Computed values

Task: estimate the HSE06 result for tetragonal Ag2CuPS4 (P-42_1m, No. 113).
Answer: net magnetization 0.0 μB/atom

Task: estimate the r2SCAN result for orthorhombic MoNi14Si (Pmmm, No. 47).
Answer: net magnetization 0.4 μB/atom

Q: What does r2SCAN give for Li15MnO8 (Pmm2)?
A: The net magnetization is 0.1 μB/atom.

Q: What does r2SCAN give for tetragonal MoNi12Zn3 (P4/mmm, No. 123) (remark: the magnetic order is undecided)?
A: The net magnetization is 0.0 μB/atom.

Task: estimate the r2SCAN result for rhombohedral O12Pb3Sc4 (R3, No. 146).
Answer: net magnetization 0.0 μB/atom

Task: estimate the r2SCAN result for monoclinic Ba2O5Sc2 (Pc, No. 7).
Answer: net magnetization 0.0 μB/atom

Q: What does r2SCAN give for orthorhombic PdSeY2 (Cmcm, No. 63)?
A: The net magnetization is 0.0 μB/atom.

Task: estimate the r2SCAN result for orthorhombic GaLaO4Sr (Cmcm, No. 63).
Answer: net magnetization 0.0 μB/atom

Q: What does r2SCAN+rVV10 give for hexagonal CdFHO (P6_3mc, No. 186)?
A: The net magnetization is 0.0 μB/atom.

Task: estimate the r2SCAN+U+rVV10 result for tetragonal FK2Mo2O8Sc (P4_2/m, No. 84).
Answer: net magnetization 0.0 μB/atom

Task: estimate the PBEsol result for monoclinic Ga3Pd4Sn (P2_1, No. 4).
Answer: net magnetization 0.0 μB/atom

Task: estimate the r2SCAN result for tetragonal Hg2TiV3W6 (P4/nmm, No. 129).
Answer: net magnetization 0.0 μB/atom

Task: estimate the r2SCAN+rVV10 result for monoclinic Li2TbTe4Y (Cm, No. 8) (remark: 4f moments left out).
Answer: net magnetization 0.0 μB/atom

Task: estimate the r2SCAN result for Fe5Co4 (I4/mmm).
Answer: net magnetization 2.4 μB/atom

Task: estimate the r2SCAN result for orthorhombic Mo25Re3 (Amm2, No. 38).
Answer: net magnetization 0.0 μB/atom

Q: What does r2SCAN give for cubic Ni11Y3 (Fm-3m, No. 225)?
A: The net magnetization is 0.2 μB/atom.

Q: What does r2SCAN give for MoSn15Ge16Si31Br (P1)?
A: The net magnetization is 0.0 μB/atom.

Q: What does r2SCAN+rVV10 give for Sr6Cd2As2S5 (R-3m)?
A: The net magnetization is 0.0 μB/atom.

Q: What does r2SCAN+rVV10 give for tetragonal InSe4TeTl (I-4, No. 82)?
A: The net magnetization is 0.0 μB/atom.

Task: estimate the r2SCAN+U result for orthorhombic BaNiO2 (Cmcm, No. 63).
Answer: net magnetization 0.0 μB/atom

Q: What does r2SCAN give for tetragonal HfN12Y10 (I4/mmm, No. 139) (remark: the magnetic order is undecided)?
A: The net magnetization is 0.0 μB/atom.

Task: estimate the r2SCAN result for rhombohedral Co6GeSi (R-3m, No. 166).
Answer: net magnetization 1.1 μB/atom

Task: estimate the r2SCAN result for C15 CaNi2 (Fd-3m) (remark: the magnetic order is undecided).
Answer: net magnetization 0.1 μB/atom

Q: What does r2SCAN give for tetragonal Te5Y4 (I4/m, No. 87)?
A: The net magnetization is 0.0 μB/atom.